compound & space group & method & heat of formation [eV atom⁻¹] \\
\hline
rhombohedral Nb2Os3Sn2 & R3m & HSE06 hybrid DFT & -0.29 \\
monoclinic K2Ge2F4ICl & Pm & r2SCAN meta-GGA & -2.15 \\